First-principles data

Compound & Symmetry & Method & Mean atomic volume [Å3/atom] \\
\hline
Mg-Ti-Ni compound MgTiNi$_{14}$ & #123 & r²SCAN & 11.1 \\